{"formula": "CuO2Sn", "sg": "No. 99", "xc": "r²SCAN+D3(BJ)", "density of electronic states g(E) within roughly 0.2 eV on either side of the Fermi level [states/eV per atom]": 0.241, "avg. Fermi velocity v_F [10⁵ m/s]": 5.078}
{"formula": "Co2NiSi6", "sg": "I4/mmm", "case": "(100) surface, 5.6 Å film", "xc": "DFT-PBEsol", "density of electronic states g(E) within roughly 0.2 eV on either side of the Fermi level [states/eV per atom]": 0.433}
{"formula": "rhombohedral Ni3S2(0001) slab", "case": "7.1 Å film", "xc": "DFT-PBE", "density of electronic states g(E) within roughly 0.2 eV on either side of the Fermi level [states/eV per atom]": 1.143}
{"formula": "AlCu(110) slab", "sg": "No. 123", "case": "4.1 Å film", "xc": "RPBE+D3", "density of electronic states g(E) within roughly 0.2 eV on either side of the Fermi level [states/eV per atom]": 0.404}
{"formula": "orthorhombic Ag3Sn", "xc": "PBE+D3", "density of electronic states g(E) within roughly 0.2 eV on either side of the Fermi level [states/eV per atom]": 0.260}
{"formula": "C54 Ge2Ti", "xc": "DFT-PBE", "density of electronic states g(E) within roughly 0.2 eV on either side of the Fermi level [states/eV per atom]": 0.355}
{"formula": "GaSbTe3", "sg": "R3m", "case": "sheet, 2 layers", "xc": "PBEsol+D3(BJ)", "remark": "doubtful", "density of electronic states g(E) within roughly 0.2 eV on either side of the Fermi level [states/eV per atom]": 0.290}
{"formula": "PtAu", "sg": "R-3m", "case": "(10-10) surface, 6.5 Å film", "xc": "DFT-r2SCAN", "density of electronic states g(E) within roughly 0.2 eV on either side of the Fermi level [states/eV per atom]": 0.805}
{"formula": "GeNi2Si(010) slab", "sg": "No. 31", "case": "16.2 Å film", "xc": "DFT-PBE", "density of electronic states g(E) within roughly 0.2 eV on either side of the Fermi level [states/eV per atom]": 0.446}
{"formula": "CsCl-type HgLi(110) slab", "case": "6.9 Å film", "xc": "DFT-PBEsol", "density of electronic states g(E) within roughly 0.2 eV on either side of the Fermi level [states/eV per atom]": 0.343}
{"formula": "L10 PdZn", "sg": "P4/mmm", "case": "(101) surface, 13.3 Å film", "xc": "DFT (LDA)", "density of electronic states g(E) within roughly 0.2 eV on either side of the Fermi level [states/eV per atom]": 0.293}
{"formula": "CoCuMoNi(100) slab", "sg": "No. 119", "case": "3.6 Å film", "xc": "DFT-PBE", "density of electronic states g(E) within roughly 0.2 eV on either side of the Fermi level [states/eV per atom]": 0.734}
{"formula": "C3Nb2Ta(010) slab", "sg": "No. 71", "case": "4.5 Å film", "xc": "DFT-r2SCAN", "remark": "doubtful: the k-mesh, or the interpolation on it, may be too coarse", "density of electronic states g(E) within roughly 0.2 eV on either side of the Fermi level [states/eV per atom]": 0.341}
{"formula": "NiPdSi2(001) slab", "sg": "No. 4", "case": "4.6 Å film", "xc": "DFT-PBE", "density of electronic states g(E) within roughly 0.2 eV on either side of the Fermi level [states/eV per atom]": 0.389}
{"formula": "HfTiSi2", "sg": "Pmc21", "case": "(010) surface, 5.1 Å film", "xc": "DFT (LDA)", "density of electronic states g(E) within roughly 0.2 eV on either side of the Fermi level [states/eV per atom]": 1.127}
{"formula": "CoNiGeSi", "sg": "Pmn21", "case": "(010) surface, 5.3 Å film", "xc": "DFT-PBEsol", "density of electronic states g(E) within roughly 0.2 eV on either side of the Fermi level [states/eV per atom]": 1.066}
{"formula": "PdCoOSe", "sg": "R3m", "case": "(11-20) surface, 9.5 Å film", "xc": "DFT (LDA)", "density of electronic states g(E) within roughly 0.2 eV on either side of the Fermi level [states/eV per atom]": 0.728}
{"formula": "MnW(010) slab", "sg": "No. 65", "case": "10.7 Å film", "xc": "DFT-PBEsol", "density of electronic states g(E) within roughly 0.2 eV on either side of the Fermi level [states/eV per atom]": 1.052, "spin polarisation in the vicinity of the Fermi level [%]": 26.49, "maximum atom-resolved spin moment [μ_B]": 1.719}
{"formula": "CdI2-type Br2Fe", "sg": "No. 164", "case": "ultrathin sheet, 3 layers", "xc": "DFT-PBE", "density of electronic states g(E) within roughly 0.2 eV on either side of the Fermi level [states/eV per atom]": 0.875, "spin polarisation in the vicinity of the Fermi level [%]": -100, "maximum atom-resolved spin moment [μ_B]": 3.495}
{"formula": "NiZr2(101) slab", "sg": "No. 140", "case": "6.0 Å film", "xc": "DFT-r2SCAN", "density of electronic states g(E) within roughly 0.2 eV on either side of the Fermi level [states/eV per atom]": 1.109}
{"formula": "IrSi2Ti", "case": "film, in (010) orientation,, about 9 Å thick (on the ordered crystal's own axes)", "xc": "DFT-PBEsol", "density of electronic states g(E) within roughly 0.2 eV on either side of the Fermi level [states/eV per atom]": 0.701}
{"formula": "Pd4Se(001) slab", "sg": "No. 114", "case": "5.6 Å film", "xc": "DFT (LDA)", "density of electronic states g(E) within roughly 0.2 eV on either side of the Fermi level [states/eV per atom]": 0.826}
{"formula": "Li", "sg": "Fm-3m", "case": "(001) surface, 8.6 Å film", "xc": "DFT (LDA)", "density of electronic states g(E) within roughly 0.2 eV on either side of the Fermi level [states/eV per atom]": 0.515}
{"formula": "B2 CoFe(110) slab", "case": "10.0 Å film", "xc": "DFT-PBE", "density of electronic states g(E) within roughly 0.2 eV on either side of the Fermi level [states/eV per atom]": 0.656, "spin polarisation in the vicinity of the Fermi level [%]": -45.03, "maximum atom-resolved spin moment [μ_B]": 2.891}